Computed values

## bare (111) face of copper, tricarbonyl(trimethylenemethane)ruthenium adsorbed on a full inhibitor layer of imidazole (bound by imidazole → C3H3N2* + ½ H2; 6.1 per nm²), less one molecule per cell,, 1.48 nm² cell, gas at 10 Pa
transition-state theory on optB88-vdW//r²SCAN+rVV10 results
remark: not checked against measurements; with estimated vibrations
log10 of the fractional coverage of physisorbed or chemisorbed intact molecules in equilibrium with the gas at 250 °C, not counting reactions: -7.5

## TiN (100), bare, reaction W(CO)6 → W(CO)5* + CO* at a full inhibitor layer of aniline (bound by aniline → C6H6N* + ½ H2; 4.5 per nm²), 1.78 nm² cell, gas at 10 Pa
transition-state theory on r²SCAN+rVV10 results
remark: not checked against measurements; an unconfirmed saddle; its electronic state is in doubt; the product can fall back, so it assumes a further step that takes 1 s; with estimated vibrations
log10(r_net / s⁻¹) per site at 150 °C, competing reactions neglected: -26.8
log10(r_net / s⁻¹) per site at 250 °C, competing reactions neglected: -24.1
log10(r_net / s⁻¹) per site at 350 °C, competing reactions neglected: -22.6

## bare (110) face of molybdenum, MoCl5 adsorbed on a full inhibitor layer of phenylphosphonic acid (bound by PhPO3H2 → PC6H6O3* + ½ H2; 2.0 per nm²), 1.54 nm² cell, gas at 10 Pa
transition-state theory on rev-vdW-DF2//r²SCAN+rVV10 results
remark: not checked against measurements; each molecule is taken to wait as the bound ion; the adsorbed precursor is ionized, so this holds only at about one per cell; with estimated vibrations
log10 of the fractional coverage of physisorbed or chemisorbed intact molecules in equilibrium with the gas at 400 °C, not counting reactions: 0.0

## bare W(110), reaction Hf(NMe2)4 → C8H23HfN4* + H* (by C-H scission; Hf(NMe2)4 = tetrakis(dimethylamido)hafnium) at a full inhibitor layer of diethyl disulfide (bound by Et2S2 → 2 C2H5S*; 2.7 per nm²), less one molecule per cell,, 1.48 nm² cell, gas at 10 Pa
transition-state theory on r²SCAN+rVV10 results
remark: not checked against measurements; an unconfirmed saddle; with estimated vibrations
Arrhenius activation energy of the reaction from the adsorbed state at 250 °C: 0.42 eV
log10 of the attempt frequency for reaction from the adsorbed state in s⁻¹ at 250 °C: 8.5
log10 of the rate constant from the adsorbed state in s⁻¹ at 250 °C: 4.5
lg(k_rev/s⁻¹), T = 250 °C: 0.8
log10 of the probability of reaction per gas-surface collision at 250 °C: -6.9

## Si(100)-(2×1), with one H on each dimer atom, carrying the product of RuO4 → RuO3* + O* (with further changes of bonds, opening one of the surface's Si-Si bonds, with one of its O inserted into a bond of the surface), reaction RuO(μ-O)2* + H2 → RuH(OH)(μ-O)2*, 1.18 nm² cell
optB88-vdW//r²SCAN+rVV10 results
remark: not checked against measurements; other bonds change too; the precursor's own reaction is doubtful; the reference surface relaxed to a lower form; the surface rearranged as it relaxed
ΔE_rxn (separated reactants → adsorbed products): -1.08 eV

## a-HfO2 with a surface OH coverage of 6.7 per nm², reaction O-H* + LaCp3 → O-La(C5H5)2* + CpH (LaCp3 = tris(cyclopentadienyl)lanthanum) at a full inhibitor layer of butanethiol (bound by BuSH + OH* → C4H9S* + H2O; 3.3 per nm²), less one molecule per cell,, 1.19 nm² cell, gas at 10 Pa
transition-state theory on HSE06-D3(BJ)//r²SCAN+rVV10 results
remark: not checked against measurements; one patch of a glass that a learned potential made; with estimated vibrations
log10(r_net / s⁻¹) per site at 150 °C, competing reactions neglected: 2.5
log10(r_net / s⁻¹) per site at 250 °C, competing reactions neglected: 3.8
log10(r_net / s⁻¹) per site at 350 °C, competing reactions neglected: 3.3

## Ge(100)-2×1:H, with a single H on every dimer atom, reaction Ge-H* + MoO2Cl2 → Ge-MoO2Cl* + HCl, 1.28 nm² cell
rev-vdW-DF2//r²SCAN+rVV10 results
remark: not checked against measurements
ΔE_rxn (separated reactants → adsorbed products): 0.21 eV
reaction energy between isolated reactants and isolated products: 0.40 eV
ΔE_des (gaseous product): 0.19 eV

## a-SiO2 with a surface OH coverage of 4.1 per nm², dicobalt hexacarbonyl tert-butylacetylene adsorbed on a full inhibitor layer of (dimethylamino)trimethylsilane (bound by SiMe3(NMe2) + H* → SiC3H9* + C2H7N; 2.8 per nm²), less one molecule per cell,, 1.45 nm² cell, gas at 10 Pa
transition-state theory on rev-vdW-DF2//r²SCAN+rVV10 results
remark: not checked against measurements; one patch of a glass that a learned potential made; the slab has a lower form; with estimated vibrations
log10 of the fractional coverage of physisorbed or chemisorbed intact molecules in equilibrium with the gas at 250 °C, not counting reactions: -8.3

## model ruthenium native oxide, disordered RuO2 on Ru(0001), OH density 3.8 per nm², reaction Ru(tmm)(CO)3 → Ru(tmm)(CO)2* + CO (Ru(tmm)(CO)3 = tricarbonyl(trimethylenemethane)ruthenium) at a full inhibitor layer of 3-hexyne (bound by hexyne → C6H10*; 0.6 per nm²), 1.57 nm² cell, gas at 10 Pa
transition-state theory on r²SCAN+rVV10 results
remark: not checked against measurements; a spectator ligand has slipped on or left its metal; from a constrained structure, not a true saddle; one patch of a glass that a learned potential made; the true top may be higher; with estimated vibrations
log10 of the attempt frequency for reaction from the adsorbed state in s⁻¹ at 250 °C: 12.8
log10 of the rate constant from the adsorbed state in s⁻¹ at 250 °C: 2.9
log10 of the probability of reaction per gas-surface collision at 250 °C: -6.1

## bare Ru(0001), reaction RuO4 → RuO3* + O* at a full inhibitor layer of butanoic acid (bound by nPrCOOH → C4H7O2* + ½ H2; 6.3 per nm²), less one molecule per cell,, 1.57 nm² cell
r²SCAN+rVV10 results
remark: the inhibitors move aside, over an unknown barrier
shorter reacting Ru-O distance at the transition state: 1.94 Å
longer active Ru-O distance in the transition state: 2.52 Å
r‡(Ru–Ru) of the reacting pair: 2.73 Å

## wurtzite CoO(0001) with 5.7 bridging OH per nm² (a model of cobalt's native oxide), reaction C2H5O* + H2O → EtOH + OH* at a full inhibitor layer of ethanol (bound by EtOH + OH* → C2H5O* + H2O; 5.7 per nm²), 1.40 nm² cell, gas at 10 Pa
transition-state theory on rev-vdW-DF2//r²SCAN+rVV10 results
remark: r2SCAN+rVV10 missed its lab check on layers' densities and losses; includes a rearrangement of the surface; the reference surface relaxed to a lower form; this method nearly closes the oxide's gap
Arrhenius activation energy of the reaction from the adsorbed state at 250 °C: 0.59 eV
log10 of the rate constant from the adsorbed state in s⁻¹ at 250 °C: 7.8

## bare β-Mo2N(001), reaction Hf(NMe2)4 → Hf(NMe2)3* + NMe2* (Hf(NMe2)4 = tetrakis(dimethylamido)hafnium), 1.44 nm² cell, gas at 10 Pa
transition-state theory on r²SCAN+rVV10 results
remark: this method missed its lab check on sticking probabilities; its electronic state is in doubt; r2SCAN+rVV10's magnetism here may be an artefact; the product can fall back, so it assumes a further step that takes 1 s; the saddle may be that of another motion; the slab has a lower form; with estimated vibrations
log10(r_net / s⁻¹) per site at 150 °C, competing reactions neglected: -4.6
log10(r_net / s⁻¹) per site at 250 °C, competing reactions neglected: -3.8
log10(r_net / s⁻¹) per site at 350 °C, competing reactions neglected: -3.2
log10(r_net / s⁻¹) per site at 450 °C, competing reactions neglected: -2.8

## OH/H-terminated Si0.5Ge0.5(100) (Si-OH and Ge-H on every dimer, alternating from side to side along the row), reaction Ge-H* + MoO2Cl2 → Ge-(MoO2Cl2·H)*, 1.22 nm² cell
rev-vdW-DF2//r²SCAN+rVV10 results
remark: not checked against measurements; one random arrangement of the alloy
ΔE_rxn (separated reactants → adsorbed products): -0.52 eV

## amorphous Al2O3 carrying chemisorbed O-Ru(C6H6)(chd·H)* (from Ru(C6H6)(chd) + O-H*, H added to chd), 7.2 OH per nm², H2 adsorbed, 1.11 nm² cell
r²SCAN+rVV10 results
remark: one patch of a glass that a learned potential made; the slab has a lower form
difference in cell dipole moment, after minus before adsorption (positive if its positive end points outward): -0.01 e Å
zero-point energy (ZPE) contribution to the adsorption energy: 0.06 eV
ΔS_ads^harm at 250 °C, 1 bar: -79 J/(mol K)

## bare NiAl(110), reaction MoO2Cl2 → MoO2Cl2* (between the inhibitors) at a full inhibitor layer of butanethiol (bound by BuSH → C4H9S* + ½ H2; 6.5 per nm²), less one molecule per cell,, 0.92 nm² cell
optB88-vdW//r²SCAN+rVV10 results
remark: not checked against measurements; the reference layer relaxed to a lower form
ΔE_rxn (separated reactants → adsorbed products): -2.01 eV

## amorphous Ta2O5 (4.7 OH per nm²) that has undergone O-H* + MoO2Br2 → O-MoO2Br* + HBr, reaction MoO2Br* + H2 → MoHO2* + HBr, 1.27 nm² cell
HSE06-D3(BJ)//r²SCAN+rVV10 results
remark: not checked against measurements; one patch of a glass that a learned potential made; the adsorbed and transition states count from slightly different forms of the surface; the precursor's own reaction is doubtful; the slab has a lower form
activation barrier from the adsorbed state: 1.57 eV